GeHf2C3 (P3m1) was studied in r2SCAN-L, where its volume equals 14.7 A^3/atom.
Within GGA-PBEsol, EuLaZn3In (P3m1) (remark: without LO-TO splitting) is found to have a maximum zone-center phonon frequency (no LO-TO splitting) of 183 cm⁻¹.
Within r²SCAN, HgAl2Se4 (P-42m) (remark: without LO-TO splitting) is found to have a maximum zone-center phonon frequency (no LO-TO splitting) of 396 cm⁻¹.
Within GGA-PBEsol, Al6N2P3As (P3m1) is found to have a volume of 17.2 A^3/atom.
Within PET-OMAD-S (machine-learned potential), In4Ga3P7 (R3m) is found to have a volume of 23.1 A^3/atom.
Within GGA-PBEsol, Sr2Sc2Si2O (I4/mmm) (remark: without LO-TO splitting) is found to have a maximum zone-center phonon frequency (no LO-TO splitting) of 412 cm⁻¹.
diyttrium carbide electride (R-3m) was studied in MS-B86bl, where its theoretical VBM–CBM gap equals 0.00 eV. In the lab, Y2C (R-3m) shows a band gap of 0 eV (metallic, no gap).
Within r²SCAN, NbRuIrMo (Pmmm) is found to have a formation energy of -0.26 eV/atom.